Calculated properties

interstitial H near the interface of amorphous HfO2 on amorphous SiO2, 4.0 Å into the amorphous HfO2 from interface 1, bonded to 1 O at charge +2, bonded to 3 Hf at charge -1
functional: DFT-HSE06
remark: one site in one model; a metastable level; the H stays a proton, with its electrons on the stack's own atoms; its depth differs with its charge; this method missed its lab check
thermodynamic charge-state transition energy (0/-1) measured from the valence band top of amorphous HfO<sub>2</sub>: 2.40 eV
depth of the (0/-1) defect level below the conduction band edge of amorphous HfO<sub>2</sub>: 3.16 eV
thermodynamic charge-state transition energy (0/-1) measured from the valence band top of amorphous SiO<sub>2</sub>: 3.16 eV
depth of the (0/-1) defect level below the conduction band edge of amorphous SiO<sub>2</sub>: 4.31 eV

interstitial O near the interface of amorphous HfO2 on amorphous Al2O3, 0.9 Å into the amorphous Al2O3 from interface 2, bonded to 2 O at charge +2, bonded to 2 Al + 2 Hf at charge -2
functional: DFT-r2SCAN
remark: one site in one model; one charge is only metastable; the glass itself may hold the carrier; its depth differs with its charge; the same calculation in HSE06 missed its lab check
thermodynamic charge-state transition energy (+2/+1) measured from the valence band top of amorphous HfO<sub>2</sub>: 0.16 eV